| compound | case | functional | remark | Xe 3d5/2 binding energy (referenced to the vacuum level of the adsorbate-free surface, calibrated to one measured line) [eV] |
|---|---|---|---|---|
| fluorinated wurtzite ZnO(10$\bar{1}$0) with 11.9 F per nm² | Xe atom (in FXe; bonded to F, and to O of the surface) of reacted XeF2 (split into FXe (on O) and F (on Zn)), θ = 0.75 nm⁻² | HSE06 ΔSCF on r2SCAN+rVV10 geometries | its lab check passed, but had no case like this; the surface is metastable, as it has a lower form; other products may be lower; less sure, as electrons probably drifted into a level that the hole pulls down | 678.57 |
| Si0.5Ge0.5(100), with OH on each dimer's Si and H on its Ge, on alternate sides of the row | Xe atom (no bond to the surface) of reacted XeF2 (split into Xe (with no bond to the surface), F (on Ge) and F (on Si)), coverage 0.82 per nm² | PBEsol ΔSCF on r2SCAN+rVV10 geometries | its lab check passed, but had no case like this; one random arrangement of the alloy; other products may be lower | 675.32 |